First-principles data

| Crystal | Case | Theory | Result |
|---|---|---|---|
| two-atom system of uncharged Sc and Cu in free space | lowest electronic state found | scalar-relativistic r2SCAN | energy of the next electron configuration found above the lowest at 1 Å separation 0.28 eV; energy of the next electron configuration found above the lowest at 1.1 Å separation 0.23 eV; energy of the next electron configuration found above the lowest at 1.2 Å separation 0.23 eV; energy of the next electron configuration found above the lowest at 1.3 Å separation 0.23 eV; energy of the next electron configuration found above the lowest at 1.4 Å separation 0.21 eV; energy of the next electron configuration found above the lowest at 1.5 Å separation 0.14 eV |
| an isolated pair of neutral Ni and In atoms | lowest electronic state found | scalar-relativistic r2SCAN | energy of the next electron configuration found above the lowest at 0.8 Å separation 0.70 eV; energy of the next electron configuration found above the lowest at 1.1 Å separation 0.30 eV; energy of the next electron configuration found above the lowest at 1.2 Å separation 0.57 eV; energy of the next electron configuration found above the lowest at 1.3 Å separation 0.12 eV; energy of the next electron configuration found above the lowest at 1.4 Å separation 0.39 eV; energy of the next electron configuration found above the lowest at 1.5 Å separation 0.78 eV |
| two-atom system of uncharged He and La in free space | lowest electronic state found | scalar-relativistic r2SCAN | energy of the next electron configuration found above the lowest at 0.4 Å separation 0.46 eV; energy of the next electron configuration found above the lowest at 0.45 Å separation 0.23 eV; energy of the next electron configuration found above the lowest at 0.5 Å separation 0.04 eV; energy of the next electron configuration found above the lowest at 0.6 Å separation 0.28 eV; energy of the next electron configuration found above the lowest at 0.7 Å separation 0.87 eV; energy of the next electron configuration found above the lowest at 0.8 Å separation 0.93 eV |
| two-atom system of uncharged Ni and Ag in free space | lowest electronic state found | scalar-relativistic r2SCAN | energy of the next electron configuration found above the lowest at 0.4 Å separation 0.21 eV; energy of the next electron configuration found above the lowest at 0.45 Å separation 0.01 eV; energy of the next electron configuration found above the lowest at 1 Å separation 0.60 eV; energy of the next electron configuration found above the lowest at 1.1 Å separation 0.47 eV; energy of the next electron configuration found above the lowest at 1.2 Å separation 0.74 eV; energy of the next electron configuration found above the lowest at 1.3 Å separation 0.89 eV |
| an isolated pair of neutral Ge and Os atoms | lowest electronic state found | scalar-relativistic r2SCAN | energy of the next electron configuration found above the lowest at 1.4 Å separation 0.09 eV; energy of the next electron configuration found above the lowest at 1.5 Å separation 0.92 eV; energy of the next electron configuration found above the lowest at 1.6 Å separation 0.30 eV; energy of the next electron configuration found above the lowest at 1.8 Å separation 0.07 eV; energy of the next electron configuration found above the lowest at 2 Å separation 0.14 eV |
| two-atom system of uncharged Se and Zr in free space | lowest electronic state found | scalar-relativistic r2SCAN | energy of the next electron configuration found above the lowest at 0.3 Å separation 0.89 eV; energy of the next electron configuration found above the lowest at 0.35 Å separation 0.98 eV; energy of the next electron configuration found above the lowest at 0.4 Å separation 0.89 eV; energy of the next electron configuration found above the lowest at 0.45 Å separation 0.60 eV; energy of the next electron configuration found above the lowest at 1 Å separation 0.11 eV; energy of the next electron configuration found above the lowest at 1.1 Å separation 0.86 eV |
| two-atom system of uncharged B and Sn in free space | lowest electronic state found | scalar-relativistic r2SCAN | energy of the next electron configuration found above the lowest at 1.3 Å separation 0.83 eV; energy of the next electron configuration found above the lowest at 1.5 Å separation 0.99 eV; energy of the next electron configuration found above the lowest at 1.6 Å separation 0.43 eV; energy of the next electron configuration found above the lowest at 1.8 Å separation 0.35 eV; energy of the next electron configuration found above the lowest at 2 Å separation 0.85 eV |
| two-atom system of uncharged Ti and Rb in free space | lowest electronic state found | scalar-relativistic r2SCAN | energy of the next electron configuration found above the lowest at 1.2 Å separation 0.15 eV; energy of the next electron configuration found above the lowest at 1.3 Å separation 0.17 eV; energy of the next electron configuration found above the lowest at 1.4 Å separation 0.43 eV; energy of the next electron configuration found above the lowest at 1.5 Å separation 0.60 eV; energy of the next electron configuration found above the lowest at 1.6 Å separation 0.69 eV; energy of the next electron configuration found above the lowest at 1.8 Å separation 0.72 eV |
| two-atom system of uncharged Pt and Hg in free space | lowest electronic state found | scalar-relativistic r2SCAN | energy of the next electron configuration found above the lowest at 0.5 Å separation 0.27 eV; energy of the next electron configuration found above the lowest at 1.1 Å separation 0.34 eV; energy of the next electron configuration found above the lowest at 1.2 Å separation 0.46 eV; energy of the next electron configuration found above the lowest at 1.3 Å separation 0.74 eV; energy of the next electron configuration found above the lowest at 2 Å separation 0.72 eV; energy of the next electron configuration found above the lowest at 2.2 Å separation 0.37 eV |
| an isolated pair of neutral Ne and I atoms | lowest electronic state found | scalar-relativistic r2SCAN | energy of the next electron configuration found above the lowest at 0.2 Å separation 0.50 eV; energy of the next electron configuration found above the lowest at 0.3 Å separation 0.29 eV; energy of the next electron configuration found above the lowest at 0.4 Å separation 0.11 eV; energy of the next electron configuration found above the lowest at 0.45 Å separation 0.15 eV; energy of the next electron configuration found above the lowest at 0.5 Å separation 0.11 eV; energy of the next electron configuration found above the lowest at 2.2 Å separation 0.90 eV |
| two-atom system of uncharged Ne and Rh in free space | lowest electronic state found | scalar-relativistic r2SCAN | energy of the next electron configuration found above the lowest at 0.2 Å separation 0.13 eV; energy of the next electron configuration found above the lowest at 0.45 Å separation 0.33 eV; energy of the next electron configuration found above the lowest at 0.6 Å separation 0.53 eV; energy of the next electron configuration found above the lowest at 1.1 Å separation 0.80 eV; energy of the next electron configuration found above the lowest at 1.2 Å separation 0.40 eV; energy of the next electron configuration found above the lowest at 1.3 Å separation 0.08 eV |
| two-atom system of uncharged Cu and Xe in free space | lowest electronic state found | scalar-relativistic r2SCAN | energy of the next electron configuration found above the lowest at 0.45 Å separation 0.52 eV; energy of the next electron configuration found above the lowest at 0.5 Å separation 0.76 eV; energy of the next electron configuration found above the lowest at 0.6 Å separation 0.63 eV; energy of the next electron configuration found above the lowest at 0.7 Å separation 0.19 eV; energy of the next electron configuration found above the lowest at 0.8 Å separation 0.94 eV |
| two-atom system of uncharged P and Ti in free space | lowest electronic state found | scalar-relativistic r2SCAN | energy of the next electron configuration found above the lowest at 1.2 Å separation 0.04 eV; energy of the next electron configuration found above the lowest at 1.4 Å separation 0.37 eV; energy of the next electron configuration found above the lowest at 1.5 Å separation 0.03 eV; energy of the next electron configuration found above the lowest at 1.6 Å separation 0.38 eV; energy of the next electron configuration found above the lowest at 1.8 Å separation 0.33 eV; energy of the next electron configuration found above the lowest at 2 Å separation 0.16 eV |
| an isolated pair of neutral V and Cd atoms | lowest electronic state found | scalar-relativistic r2SCAN | energy of the next electron configuration found above the lowest at 0.25 Å separation 0.78 eV; energy of the next electron configuration found above the lowest at 0.35 Å separation 0.95 eV; energy of the next electron configuration found above the lowest at 0.45 Å separation 0.79 eV; energy of the next electron configuration found above the lowest at 0.5 Å separation 0.62 eV; energy of the next electron configuration found above the lowest at 0.6 Å separation 0.01 eV; energy of the next electron configuration found above the lowest at 0.7 Å separation 0.38 eV |
| two-atom system of uncharged Ga and Cd in free space | lowest electronic state found | scalar-relativistic r2SCAN | energy of the next electron configuration found above the lowest at 0.3 Å separation 0.46 eV; energy of the next electron configuration found above the lowest at 0.8 Å separation 0.84 eV; energy of the next electron configuration found above the lowest at 1 Å separation 0.78 eV; energy of the next electron configuration found above the lowest at 1.2 Å separation 0.84 eV; energy of the next electron configuration found above the lowest at 1.3 Å separation 0.47 eV; energy of the next electron configuration found above the lowest at 1.4 Å separation 0.16 eV |